Task: estimate the r2SCAN meta-GGA result for rhombohedral MgHf2ZrIr4 (#166).
Answer: mean atoms-in-molecules (AIM) charge on Mg 1.62 e, mean atoms-in-molecules (AIM) charge on Hf 1.82 e, mean atoms-in-molecules (AIM) charge on Zr 1.81 e and mean atoms-in-molecules (AIM) charge on Ir -1.76 e

Task: estimate the r2SCAN meta-GGA result for Rb3RuO3 (Cmcm).
Answer: mean atoms-in-molecules (AIM) charge on Rb 0.82 e, mean atoms-in-molecules (AIM) charge on Ru 0.98 e and mean atoms-in-molecules (AIM) charge on O -1.14 e